Sr₈Zr₂Ta₁₉Fe₁₉Co₂Sb₂₁S₈ [P3m1, #156]
functional: r2SCAN
remark: the magnetic order is undecided
absolute spin polarisation at the Fermi level: 28 %